Calculated properties

a shorted capacitor of wurtzite AlN (0001) between Pt(111) electrodes, 8 cation planes thick, fcc Pt strained to fit the film, abrupt single-domain model, with 1/3 H added for each outermost cation at its top interface, polarized away from the top interface by PBEsol on r2SCAN+rVV10 geometries (remark: not checked against measurements; an electrode reconstructed; an electrode reconstructed in the reference capacitor; includes any change in the interface's reconstruction) => energy change from the stoichiometric interface (relative to H2 at 0 K, uncorrected) -0.73 eV per H added
baddeleyite (ZrO₂), Ga_{Zr}-Nb_{Zr} pair, charge +1, spin 1/2, about C1 symmetry, nucleus: Nb with 7 O at 1.93 to 2.31 Å, part of the defect, 4.1 Å from the atom with the most spin by DD-PBE0 on HSE06 geometries (remark: not checked against measurements; a lower, rearranged state exists) => quadrupole coupling eQVzz/h of ⁹³Nb -88.1 MHz
α-Al₂O₃, C_{Al}-Ge_{Al} pair, charge +1, spin 1/2, about C3 symmetry, nucleus: O with 4 Al at 1.84 to 1.97 Å, 2.57 Å from the atom with the most spin, mean of 3 alike by HSE06 hybrid DFT => net p spin on the atom (in its PAW sphere) 0.010 electrons
HF(aq) cleavage of Si-O in Si(CF₃)(OH)₂-OSiH₃, a model cluster for a low-k film or a monolayer of silane, 1 M etchant, 3 more waters treated explicitly, associative channel by PBE0-D3(BJ)/SMD//B3LYP-D4 (remark: this method missed its lab check) => Gibbs energy barrier at 25 °C (largest rise from the reactants or any minimum reached first) 32.5 kJ/mol, log10 of the Eyring rate per bond in s⁻¹ (25 °C, 1 mol/L of etchant) 7.1